First-principles data

Crystal	System	Method	O–H bond length [Å]	O–Hf bond length [Å]	Length of the O-Si bond to the adsorbed species [Å]	Acceptor···H separation in the H bond accepted from O–H [Å]
monoclinic HfO₂(1̄11) hydroxylated to 2.3 bridged and 2.3 terminal OH groups/nm²	surface O atom (bonded to H and Hf, and to Si of the adsorbate; accepting an H bond from O; level with the adsorbate-free surface's top heavy atom) beside intact adsorbed SiH3(NMe2), coverage 0.76 per nm²	r²SCAN+rVV10	0.96	2.26	1.82	1.75